First-principles data

At the PBE0-D3(BJ)//ωB97X-D3(BJ) level, the gas-phase dissociative ionization e⁻ + AlMe2(OSiH3) → AlMe2⁺ + SiH3O + 2 e⁻ (remark: not checked against measurements) shows a thermochemical reaction threshold ΔE(0 K) of 11.83 eV. At the harmonic transition-state theory on optB88-vdW//rev-vdW-DF2 level, the reaction Ti(N(CH3)2)2Cl2* + AlH(CH3)2* → Ti(N(CH3)2)2Cl* + AlH(CH3)2Cl* on Al-terminated γ-TiAl(110) (remark: the same calculation in rev-vdW-DF2 missed its lab check on barriers; a bond is so stretched that an adsorbate may be little more than its pieces; the saddle is only one stage's, and another may be higher; DFT didn't follow the whole path) shows a base-10 logarithm of the per-site reverse rate constant in s⁻¹ at 300 °C and unit coverages of 7.5.